crystal	space group	system	method	remark	workfunction [eV]
CuAg₅	-	(010)-oriented slab, ~8 Å thick ({11-20} of the parent hexagonal lattice), outermost Ag replaced by Zn	BEEF-vdW	-	4.3
GaPtGe	F-43m, #216	(110) facet, 4.2 Å slab	v2-sregTM	doubtful	4.7
Al₃AgMn₂	P4/mmm, #123	(110) facet, 7.8 Å slab	HSE06 hybrid DFT	-	4.5
NiPt₂	I4₁/amd, #141	(001) facet, 11.4 Å slab	r2SCAN meta-GGA	-	5.4
Zr3In2Al	P4/mmm	(110) surface, 6.5 Å film	r2SCAN meta-GGA	-	3.9
VMo	Pm-3m	(110) surface, 12.9 Å film	DFT (PBEsol)	-	4.7
Zn₂Ag₂MgSr	P-3m1, #164	(11-20) facet, 9.0 Å slab	HSE06 hybrid DFT	-	3.5
Al₂CuAg₃	-	(110)-oriented slab, roughly 9 angstroms thick, using the ordered phase's crystallographic axes	vdW-DF2	-	4.4
MnIr3	P-6m2	(11-20) surface, 5.4 Å film	r2SCAN meta-GGA	doubtful	4.7
In₂PdIrBa	P4/nmm, #129	(100) facet, 7.0 Å slab	DFT-LDA	-	3.5
PdNiSb	F-43m	(110) surface, 4.1 Å film	HSE06 hybrid DFT	doubtful	4.7
Y3Sb2Te	-	(10-10) film, about 11 Å thick ({211} on the underlying cubic axes), with Sc for the outermost Y	HSE06 hybrid DFT	-	3.7